With DFT-r2SCAN, we obtain for TiV5Sn2 (space group P-4m2) a closest V–V contact distance of 2.50 Å, a nearest-neighbour Ti–V distance of 2.54 Å and a nearest-neighbour V–Sn distance of 2.82 Å.

Calculations on orthorhombic La4AgN2 (space group Cmcm) with DFT-r2SCAN yield a free-carrier plasma frequency of 2.19 eV, a Fermi-surface rms average of vF of 2.66 ×10⁵ m/s, a ρλ of 29.2 ×10⁻¹⁶ Ω m², a minimum unscreened plasma frequency of 1.83 eV, a largest principal value of ωp of 2.44 eV and a ρλ along the most favorable axis of 22.6 ×10⁻¹⁶ Ω m².

With DFT-r2SCAN, we obtain for OsOF3 (space group P212121) a pressure coefficient of the band gap dE_g/dP of -17.1 meV/GPa, a calculated slope of Eg versus the natural logarithm of volume of 0.75 eV, a calculated hydrostatic deformation potential of the lowest direct gap (dE/d ln V) of 1.23 eV, a logarithmic derivative of the magnetic moment with respect to volume of 0.78 and a K of 44.0 GPa.

Calculations on monoclinic Na2AcPuSe4 (space group P2/m) with r²SCAN+rVV10 yield a 6d-projected electron count per Ac site in the occupied bands of 1.8, a 5f-projected electron count per Ac site in the occupied bands of 0.5, an actinium 5f band centre (filled states only, valence band top at zero) of -2.40 eV, a 6d-projected electron count per Pu site in the occupied bands of 2.0, a 5f-projected electron count per Pu site in the occupied bands of 5.3 and a plutonium 5f band centre (filled states only, valence band top at zero) of -0.68 eV.

With DFT-r2SCAN, we obtain for PrNiIn4 (space group Cmcm) an energy width ΔE of the hyperbolic window of 0.00 eV and an average imaginary part of the interband relative permittivity (800–2500 nm) of 43.

Calculations on orthorhombic RbLiUSe3 (space group Cmcm) with r²SCAN+rVV10 yield a ΔHf of -1.57 eV per atom.

With DFT-r2SCAN, we obtain for tetragonal Ti8PdSi2Sb4 (space group I-42m) an average Bader charge of Ti of 1.10 e, an average Bader charge of Pd of -0.63 e, an average Bader charge of Si of -1.69 e and an average Bader charge of Sb of -1.20 e.

Calculations on BaSbF7 (space group P-1) with r²SCAN shifted to the HSE06 gap yield an energy at which direct absorption first reaches 1 per micrometre of 6.11 eV, a calculated absorption onset relative to the band gap of 0.44 eV, an energy at which direct absorption first reaches 10 per micrometre of 8.22 eV, an α_direct at λ = 589 nm of 0.00 per μm and an ideal solar cell efficiency for a 0.5 μm thick absorber with direct absorption only of 0.0 %.